DFT-r2SCAN run on tetragonal HfPt₉Zn₂ (space group P4/mmm, No. 123) finished: worst-axis ρ0λ = 19.3 ×10⁻¹⁶ Ω m²